First-principles data

| Crystal | Case | Method | Remark | Result |
|---|---|---|---|---|
| OH-terminated amorphous InGaZnO4 (6.9 OH nm⁻²) | reaction SiMe3(NMe2) → SiMe3* + NMe2* (SiMe3(NMe2) = (dimethylamino)trimethylsilane), 1.16 nm² of surface per supercell | HSE06-D3(BJ)//r²SCAN+rVV10 | r2SCAN+rVV10 missed its lab check on barriers; a lower path may exist; one patch of a glass that a learned potential made; the slab has a lower form | surface reaction barrier starting from the adsorbed state 0.95 eV; ETS relative to the separated reactants -0.12 eV |
| clean Cu(111) surface | (cyclopentadienyl)tris(dimethylamido)hafnium adsorbed on a full inhibitor layer of ethanethiol (bound by EtSH → C2H5S* + ½ H2; 6.1 per nm²), 1.48 nm² of surface per supercell | transition-state theory on optB88-vdW//r²SCAN+rVV10 | not checked against measurements; with estimated vibrations | log10 of the molecular desorption rate constant in s⁻¹ at 150 °C 12.0 |
| unsupported (110) nanosheet comprising 6 cationic layers of t-Hf0.5Zr0.5O2 (P42/nmc) | orientation given in the axes of a 3.6 × 3.6 × 5.2 Å cell, Hf planes alternating with Zr planes, 1 H2O per surface, in-plane cell area 26 Å² | HSE06 on r²SCAN+rVV10 geometries | not checked against measurements | E_rel of the parent crystal (reference: bulk monoclinic P21/c) 124.8 meV per cation |
| perovskite SrTiO3 with 1 Hf for Ti in 4 formula units | (001) film at +2% biaxial strain, space group P1, pseudocubic axes a ≤ b | LDA | the same calculation in PBEsol on the r2SCAN+rVV10 structure missed its lab check; for one orientation of the dopants | a-axis high-frequency permittivity ε∞ 5.39; ε∞ along b 5.38; optical-frequency dielectric constant for E ∥ c 5.60 |
| gaseous MoCl5(NCO) | name: pentachloro(isocyanato)molybdenum | ωB97M-V//ωB97X-D3(BJ) | not checked against measurements; far from the other functionals | adiabatic ionization energy (AIE) including structural rearrangement of the cation 8.74 eV; EA_v 4.79 eV; adiabatic electron affinity (AEA) 5.10 eV; vertical photodetachment energy of the anion 5.22 eV |
| an adlayer of Cp on Si-terminated TaSi2(10-12) | 2.04 nm² cell | r²SCAN+rVV10//rev-vdW-DF2 | not checked against measurements | ΔEf per adsorbate at 0.5 nm^-2 vs. CH4(g) and H2(g), mean 5.80 eV; ΔEf per adsorbate at 1.0 nm^-2 vs. CH4(g) and H2(g), mean 5.83 eV; ΔEf per adsorbate at 1.5 nm^-2 vs. CH4(g) and H2(g), mean 5.96 eV; ΔEf per adsorbate at 2.0 nm^-2 vs. CH4(g) and H2(g), mean 6.07 eV; ΔEf per adsorbate at 2.9 nm^-2 vs. CH4(g) and H2(g), mean 6.16 eV; ΔEf per adsorbate at 3.4 nm^-2 vs. CH4(g) and H2(g), mean 6.24 eV |
| reaction GeClI2(g) + e⁻ → GeClI⁺(g) + I(g) + 2e⁻ | - | B2GP-PLYP-D3(BJ)//ωB97X-D3(BJ) | not checked against measurements | thermodynamic threshold (T = 0 K) 10.36 eV |
| gas-phase dissociative electron attachment e⁻ + SnMe3(OMe) → SnMe3 + OCH3⁻ | - | ωB97M-V//ωB97X-D3(BJ) | not checked against measurements | thermodynamic threshold (T = 0 K) 2.01 eV |